Formula & Symmetry & Functional & Formation energy per atom [eV atom⁻¹] \\
\hline
AcGe2 & #191 & r2SCAN+rVV10 & -0.69 \\